Calculated properties

Calculations on tetragonal Na2CdSnSe4 (#82) (same cell size and shape as Na2CdSnS4) with DFT-LDA yield a computed Eg^dir of 1.378 eV.

Calculations on trigonal Pd2In3 (#164) with rVV10 yield a cell volume per atom of 21.3 Å³/atom.

Calculations on orthorhombic As2Te2Se (#71) with HISS yield a computed band gap Eg of 0.00 eV. Measurements on As2Te2Se (amorphous) find an optical gap of 0.89 eV (optical absorption edge).

Calculations on tetragonal CsTl2NbSe4 (#121) with DFT (r2SCAN) yield a static k value of 14.8.

Calculations on trigonal Mg2TaO3 (#164) with DFT (r2SCAN) yield an average DOS within approximately ±0.4 eV of the Fermi level of 0.129 states/eV per atom, a Hill shear modulus of 124.0 GPa, a modulus of elasticity (Hill average) of 310.7 GPa, a highest phonon frequency at q = 0 for the cell used in the calculation of 684.1 cm⁻¹, an isotropic Poisson ratio (VRH) of 0.253 and a longitudinal sound velocity vl (polycrystalline) of 6.887 km/s.

Calculations on orthorhombic K3H2F (#71) (under 1.5 GPa) with hybrid DFT (HSE06) yield a cell volume per atom of 19.9 Å³/atom.

Calculations on trigonal ReVS3Se (#156) with SCAN+rVV10 yield an average DOS within approximately ±0.2 eV of the Fermi level of 0.847 states/eV per atom.

Calculations on tetragonal rhodium aluminide (#123) with DFT (r2SCAN) yield a D_calc of 8.170 g/cm3, an average nearest-neighbour interatomic distance of 2.579 angstrom, a lattice parameter along the a axis of 2.977 angstrom, a cell length c of 2.980 angstrom and a mean distance between the rhodium site and the 12 closest atoms of 2.711 angstrom. When RhAl (Pm-3m) is measured, the density is 8.1 g/cm³ (X-ray).

With hybrid DFT (HSE06), we obtain for tetragonal MgHf2Au3 (#123) (under 7.5 GPa) (remark: without LO-TO splitting) an ω_max(Γ) of 267 cm⁻¹.

Calculations on rock-salt tin telluride (#225) (uniaxial strain ∥ [001]: -1.5%) with DFT-LDA yield a strain energy of 3.420 meV atom⁻¹ and a stress along the uniaxial loading direction (positive for tension) of -2.479 GPa.

With DFT-LDA, we obtain for rhombohedral ordered Sn1.5Ge1.5Pb (#160) an average DOS within approximately ±0.2 eV of the Fermi level of 0.144 states/eV per atom.

With MS-PBEl, we obtain for monoclinic Na3Ag2AuF6 (#12) (biaxial ε∥ = +1.6%, (001) plane) a computed band gap Eg of 2.30 eV.

Calculations on AgCuCdSiTe4 (I-4) (+1% biaxial strain in the (110) plane) with DFT (r2SCAN) yield a strain energy of 1.503 meV atom⁻¹ and an avg. in-plane stress (+ = tension) of 0.808 GPa.

With DFT (PBEsol), we obtain for tetragonal CaRuO4 (#88) (biaxial ε∥ = -1%, (001) plane) a lowest zone-center optical phonon frequency (negative if imaginary) of 14.32 cm⁻¹.

Calculations on Mg2Bi2O7 (C2/m) with DFT (PBEsol) yield a bulk elastic modulus of 81 GPa.

With DFT (PBEsol), we obtain for monoclinic RbLiMg3O4 (#8) a me* of 0.36 m₀.

Calculations on cubic HfPdAgAl (#216) with DFT-LDA yield an E_form of -0.53 eV/atom.

With DFT (r2SCAN), we obtain for tetragonal LaCuZnGa2 (#119) a cell volume per atom of 18.9 Å³/atom.

Calculations on tetragonal Zn2Be3Te5 (#119) with DFT (PBEsol) yield a lowest zone-center optical phonon frequency (negative if imaginary) of 47.51 cm⁻¹.

With DFT (r2SCAN), we obtain for tetragonal RhAg4 (#87) (under uniaxial strain of +2.4% in the [001] direction, other dimensions fixed) an average nearest-neighbour interatomic distance of 2.829 angstrom, a distance from rhodium to the closest atom in its first coordination shell of 2.843 angstrom and a first-shell Rh bond distance (max.) of 2.887 angstrom.

With PET-OMat-S (machine-learned potential), we obtain for orthorhombic WGeSi (#65) a cell volume per atom of 14.5 Å³/atom.

Calculations on GaAl2As3 (P3m1) (on the lattice of InAl2As3) with BLYP (remark: doubtful: the gap is so narrow that the bands may be crossed or inverted) yield a computed Eg^dir of 0.122 eV.

Calculations on Y2Ga2AlN5 (R-3m) with MGGAC yield a directional harmonic mean hole mass ⟨1/mh*⟩⁻¹ of 0.545 m₀.

With vdW-DF-cx, we obtain for tetragonal Ti3AuRh2 (#123) (remark: doubtful: it includes the strain energy of another functional's geometry) an E_form of -0.64 eV/atom.